{"formula": "AgZnInTe3", "sg": "Cm", "case": "(010) surface, 4.5 Å film", "xc": "LDA+U", "remark": "doubtful: it includes the strain energy of another functional's geometry", "E_surf [J/m2]": 0.33}
{"formula": "B₃Si", "sg": "#74", "case": "oxygen incorporated on the boron sublattice (O_B) (site 2 of 4), site fraction 1/48", "xc": "HSE06", "substitution energy E_sub [eV]": 1.85}
{"formula": "AgCu₃", "sg": "#166", "xc": "GGA-PBEsol", "K0 [GPa]": 149}
{"formula": "In₂GaTe₂Se(100) surface", "sg": "#107", "case": "slab thickness = 4.2 Å", "xc": "HSE06", "calculated VBM–CBM gap [eV]": 0.00}
{"formula": "CuBi3O6", "sg": "P2/m", "xc": "GGA-PBEsol", "ΘD (elastic) [K]": 271.8}
{"formula": "HfW₂", "sg": "#194", "case": "rhenium incorporated on the tungsten sublattice (Re_W) (6-fold site), site fraction 1/24", "xc": "GGA-PBEsol", "average DOS within approximately ±0.4 eV of the Fermi level [states/eV per atom]": 0.512}
{"formula": "SrCrNiP2", "sg": "I-4m2", "case": "(100) surface, 11.4 Å film", "xc": "LDA", "average DOS within approximately ±0.2 eV of the Fermi level [states/eV per atom]": 0.590, "spin polarisation of the electronic states near the Fermi level [%]": -8.72, "highest spin moment of any atom [μB]": 2.863}
{"formula": "FeW3B4", "sg": "Pc", "xc": "MACE-MPA-0 (machine-learned potential)", "E_form [eV/atom]": -0.31}